{"compound": "Pb4Bi2S7 (lead bismuth sulfide)", "space_group": "R-3m, no. 166", "method": "r2SCAN+rVV10", "G [GPa]": 26, "E [GPa]": 65}
{"compound": "YNi5Si3 (yttrium nickel silicide)", "space_group": "Pnma, no. 62", "method": "DFT-r2SCAN", "G [GPa]": 75, "E [GPa]": 198}
{"compound": "FeSi-type CoSi", "method": "DFT-r2SCAN", "G [GPa]": 132, "E [GPa]": 337}
{"compound": "K3GaSe3", "space_group": "P21/c", "method": "r2SCAN+rVV10", "G [GPa]": 7, "E [GPa]": 18}
{"compound": "Sc5As2Se", "space_group": "Pnma, no. 62", "method": "DFT-r2SCAN", "G [GPa]": 47, "E [GPa]": 120}
{"compound": "Pr-Pd-Ag compound Pr2Pd2Ag", "space_group": "P4/mbm, no. 127", "method": "DFT-r2SCAN", "G [GPa]": 22, "E [GPa]": 60}
{"compound": "AgHgBr3", "space_group": "C2/m", "method": "r2SCAN+D4", "G [GPa]": 3, "E [GPa]": 10}
{"compound": "Ca24Co5CrO36 (calcium cobalt chromium oxide)", "space_group": "P-3, no. 147", "method": "r2SCAN+U", "G [GPa]": 70, "E [GPa]": 176}
{"compound": "La3CuGe3 (lanthanum copper germanide)", "space_group": "Imm2, no. 44", "method": "DFT-r2SCAN", "G [GPa]": 43, "E [GPa]": 107}
{"compound": "Y2B4C", "space_group": "Pbam, no. 55", "method": "DFT-r2SCAN", "G [GPa]": 128, "E [GPa]": 305}
{"compound": "La-Ga-Sn compound La4Ga2Sn5", "space_group": "P2/m, no. 10", "method": "DFT-r2SCAN", "G [GPa]": 41, "E [GPa]": 100}
{"compound": "Ag3V4O12 (silver vanadium oxide)", "space_group": "P1, no. 1", "method": "r2SCAN+U", "G [GPa]": 23, "E [GPa]": 62}
{"compound": "ZrSe3 (zirconium selenide)", "space_group": "P2_1/m, no. 11", "method": "r2SCAN+D4", "G [GPa]": 20, "E [GPa]": 51}
{"compound": "Hf5Ru3", "space_group": "P4/mmm", "method": "DFT-r2SCAN", "G [GPa]": 88, "E [GPa]": 226}
{"compound": "La15Cu16InO48", "space_group": "R3", "method": "r2SCAN+U", "G [GPa]": 80, "E [GPa]": 207}
{"compound": "Cu2CdSnTe2S2", "space_group": "Fmm2, no. 42", "method": "DFT-r2SCAN", "G [GPa]": 22, "E [GPa]": 58}
{"compound": "Er-Zr-Sn compound Er2Zr3Sn4", "space_group": "P2_1/c, no. 14", "method": "DFT-r2SCAN", "G [GPa]": 54, "E [GPa]": 136}
{"compound": "Pt-Cu compound Pt5Cu6", "space_group": "P1, no. 1", "method": "DFT-r2SCAN", "G [GPa]": 60, "E [GPa]": 164}
{"compound": "Sc5GeTe4", "space_group": "I4/m, no. 87", "method": "DFT-PBEsol", "G [GPa]": 37, "E [GPa]": 95}
{"compound": "Ti2TaC3 (titanium tantalum carbide)", "space_group": "Pnma, no. 62", "method": "DFT-r2SCAN", "G [GPa]": 221, "E [GPa]": 529}
{"compound": "Pt3TlAs (platinum thallium arsenide)", "space_group": "P4/nmm, no. 129", "method": "r2SCAN+rVV10", "G [GPa]": 45, "E [GPa]": 121}
{"compound": "HfZr4N6 (hafnium zirconium nitride)", "space_group": "C2/m, no. 12", "method": "DFT-r2SCAN", "G [GPa]": 150, "E [GPa]": 368}
{"compound": "Sc5TiN4", "space_group": "C2/m", "method": "DFT-r2SCAN", "G [GPa]": 107, "E [GPa]": 259}
{"compound": "SnV4O12 (tin vanadium oxide)", "space_group": "C2, no. 5", "method": "r2SCAN+U", "G [GPa]": 23, "E [GPa]": 59}
{"compound": "Zr6C3O2", "space_group": "C2/m, no. 12", "method": "DFT-r2SCAN", "G [GPa]": 117, "E [GPa]": 292}
{"compound": "CaSn4Te5 (calcium tin telluride)", "space_group": "R-3m, no. 166", "method": "r2SCAN+rVV10", "G [GPa]": 29, "E [GPa]": 72}
{"compound": "Pt-Ag-Sn compound Pt9Ag17Sn", "space_group": "R3m, no. 160", "method": "DFT-r2SCAN", "G [GPa]": 45, "E [GPa]": 122}
{"compound": "In3CrF6 (indium chromium fluoride)", "space_group": "R-3, no. 148", "method": "r2SCAN+U", "G [GPa]": 9, "E [GPa]": 24}
{"compound": "CsNdCuTe3", "space_group": "Cmcm", "method": "DFT-r2SCAN", "G [GPa]": 8, "E [GPa]": 20}
{"compound": "Hf6InN (hafnium indium nitride)", "space_group": "R-3, no. 148", "method": "DFT-r2SCAN", "G [GPa]": 61, "E [GPa]": 158}
{"compound": "Y6Se3S2", "space_group": "R-3m, no. 166", "method": "DFT-r2SCAN", "G [GPa]": 40, "E [GPa]": 102}
{"compound": "SrLa2WO7 (strontium lanthanum tungsten oxide)", "space_group": "P2_1/c, no. 14", "method": "r2SCAN+rVV10", "G [GPa]": 34, "E [GPa]": 93}